Simulation summary

HSE06 (VASP, on relaxed structures, arrangements: 3, spin orbit: False, test path: True) predicts that the hop of one selenium atom along Ge–Si²⁺–O, where germanium substitutes for Si⁰, in model C of the Si(111)/SiO2 interface (entry 45, Si–Si distance of 2.42 Å and Si–O–Si bond angle of 139°) has an E_mig of 3.34 eV.
r2SCAN (VASP, free layers: 2, k points: 12, layers: 4) gives a +3%-strained copper (111) surface with adsorbed O atoms an O adsorption energy at 1/4 ML coverage of -1.85 eV and an incremental adsorption energy of O from 1/4 to 1/2 ML coverage of -0.6 eV.
HSE06 hybrid DFT gives Li migration along O-Si⁴⁺-O at the Si(001)/SiO2 interface under -1.5% strain (model B, around site 12, Si-O-Si angles 138° and 133°) an energy of formation relative to the atom in the silicon crystal of -0.37 eV.
r2SCAN (VASP, on a learned potential's structure, coarse mesh) predicts that the S-doped Mo Σ13(510) boundary (dopant on the loose substitutional site) has a segregation energy normalised per defect of -0.87 eV.
r2SCAN (our DFT code, on VASP's structure) predicts that the Al-on-Si defect in atomic layer 5 (site 3, next to 4 Si atoms) of the Si/amorphous Ti0.50Si0.50 junction, wide sample 3 has an energy of segregation from the bulk of -0.75 eV and a ΔΦ_Bn of 0.377 eV.
HSE06 (CP2K, on relaxed structures, arrangements: 3) gives O hopping along Si³⁺-AlH(for O)-Ge(for Si⁴⁺) at a Si(110)/SiO2 interface, model B (across 13: Si-O-Si 132°) a ΔE of the hop of 1.67 eV.
LDA (CP2K, unrelaxed, basis: double-ζ polarised, mesh ang: 28, transmission mesh ang: 130) predicts that a Σ9(114) grain boundary in Mo has a specific GB resistivity γ of 0.877 fΩ m².
LDA (CP2K, on a learned potential's structure) gives a (10-12) grain boundary in ruthenium with oxygen occupying interstice 1 and replacing the host atom at the spacious site a specific GB resistivity γ of 0.711 fΩ m².
r2SCAN (CP2K, on a learned potential's structure, transmission mesh ang: 130) predicts that Σ9(221) Cu with S_i at GB site 3 has a specific GB resistivity γ of 0.77 fΩ m².
the mean of r2SCAN and BEEF-vdW predicts that oxygen on a monolayer of Cu on Pt(111) has a differential O chemisorption energy (1/2 → 1 ML) of 0.21 eV and an energy cost of switching the first and second atomic layers with O on the surface of 0.12 eV per atom.
ωB97M-V (PySCF) predicts that the insertion of AlI into H3Si-OH has a ΔE‡ for insertion of 44.81 kJ/mol.
PET-MAD (a learned potential, grain ang: 14, relaxed ang: 10) gives the Cu Σ9(221) GB with interstitial O (site 1) and substitutional S (small-volume site) a segregation energy normalised per defect of -0.54 eV and an excess volume per unit grain boundary area of 1.29 angstrom.
r2SCAN (our DFT code, unrelaxed) gives the B-on-Si defect in atomic layer 4 (site 1, next to 4 Si atoms) of the Si/amorphous Ti0.50Si0.50 junction, wide sample 1 an energy of segregation from the bulk of -0.75 eV and a ΔΦ_Bn of 0.293 eV.
kinetic Monte Carlo on BEEF-vdW (VASP) gives O_ads on Nb(110) (O2 dose 1.23 L, dosing temperature 350 K) an O* coverage of 0.30 ML.
r2SCAN (VASP, relaxed, mesh: 4) predicts that Ga hopping along Si⁰-Si²⁺-O at a Si(001)/SiO2 interface, model B (entry 34: Si-Si 2.34 Å, Si-O-Si 145°) has an energy of formation relative to the atom in the silicon crystal of 2.48 eV.
HSE06 + SOC predicts that Se substituting for Si in plane 1 (site 1, 4 Si neighbors) at the a-Ti0.33Si0.67/Si interface, sample 2 has an energy of segregation from the bulk of -1.64 eV and a ΔΦ_Bn of -0.467 eV.